First-principles data

Al3 Pd4 Si1 (space group No. 146) | r2SCAN meta-GGA | V/N 14.2 Å³/atom
Ga2 Os1 (space group No. 70) | DFT (PBE) | ΔH_f -0.14 eV/atom
Au1 La2 Rh1 Sn2 (space group No. 11) | r2SCAN meta-GGA | density 9.15 g/cm^3 | decomposition energy (negative if stable) 28 meV per atom | cohesive energy of the solid 4.79 eV/atom | DOS at E_F 0.69 per eV per atom
BaRh4Ge2Sb (space group P4/mmm) | r2SCAN meta-GGA | density 8.58 g/cm^3 | cohesive energy of the solid 4.91 eV/atom | DOS at E_F 0.39 per eV per atom
Cu2 Mg1 Sc2 (space group No. 127) | r2SCAN meta-GGA | net spin moment 0.00 Bohr magnetons per atom
O10 Sn3 Zr2 (space group No. 12) | r2SCAN meta-GGA | V/N 12.3 Å³/atom
Ge2 Li1 N3 (space group No. 36) | r2SCAN meta-GGA (remark: without LO-TO splitting) | highest Γ-point phonon frequency 880 1/cm
CaIn2P2 (space group R-3m) | r2SCAN meta-GGA | density 4.43 g/cm^3 | decomposition energy (negative if stable) -65 meV per atom | cohesive energy of the solid 3.51 eV/atom
NaBe(CO3)(OH) (space group P21) | HSE06 hybrid DFT | calculated minimum direct band gap 7.53 eV
KTi2F7 (space group C2/c) | r²SCAN+U | density 2.80 g/cm^3 | decomposition energy (negative if stable) 13 meV per atom
Pd1 Se4 Sn1 Tl2 (space group No. 140) | HSE06 hybrid DFT | calculated band-gap energy 0.56 eV
O4 Te1 Th1 (space group No. 11) | r²SCANh | V/N 18.9 Å³/atom
Fe3O4 (space group I41/amd) | r²SCAN+U | density 5.02 g/cm^3; vs experiment: Fe3O4 (cubic, Fd-3m): density = 5180 kg/m³ (293 K)
Au1 Ba1 Gd1 Te3 (space group No. 63) | DFT (PBE) | density 7.35 g/cm^3 | decomposition energy (negative if stable) -45 meV per atom | cohesive energy of the solid 3.91 eV/atom
GaAlGe2Te2 (space group P21/m) | r2SCAN meta-GGA | calculated band-gap energy 0.76 eV
Cs2PdBr2Cl3 (space group I4/mmm) | HSEsol | ΔH_f -1.36 eV/atom
SrH2 (space group Fm-3m) | r2SCAN meta-GGA | density 2.96 g/cm^3 | decomposition energy (negative if stable) 28 meV per atom | cohesive energy of the solid 2.79 eV/atom; vs experiment: SrH2 (Pnma): cohesive energy = 2.69 eV per atom; SrH2 (distorted PbCl2 type, Pnma): density = 3.27 g/cm³
C1 Ta1 V1 (space group No. 29) | r2SCAN meta-GGA | density 10.95 g/cm^3 | decomposition energy (negative if stable) 71 meV per atom | cohesive energy of the solid 7.31 eV/atom | DOS at E_F 0.41 per eV per atom
Br6 Ge1 Tl2 (space group No. 225) | rev-vdW-DF2 | calculated band-gap energy 0.19 eV
Fe3 Ga1 H1 (space group No. 221) | r2SCAN meta-GGA | density 7.80 g/cm^3 | cohesive energy of the solid 3.92 eV/atom | DOS at E_F 0.37 per eV per atom
B1 Ni2 P2 Y1 (space group No. 139) | r2SCAN meta-GGA | density 5.58 g/cm^3 | decomposition energy (negative if stable) 224 meV per atom | cohesive energy of the solid 5.13 eV/atom | DOS at E_F 0.21 per eV per atom
Ag1 Br3 Ni1 (space group No. 148) | r²SCAN+rVV10 | net spin moment 0.00 Bohr magnetons per atom
Bi1 F6 K1 Sr1 (space group No. 143) | the Bethe-Salpeter equation (on r²SCAN's bands) | E_b^BSE (lowest singlet exciton) 1.887 eV | splitting between the lowest singlet and the lowest bright exciton 0.000 meV | total oscillator strength of the first bright excitonic transition 3.02 per nm³ | f_osc (first bright exciton, optimal polarization) 9.1 per nm³ | energy of the lowest singlet exciton relative to the lowest triplet 647.5 meV
Cl7 Cs3 Hg2 (space group No. 38) | HSE06 hybrid DFT | calculated band-gap energy 3.64 eV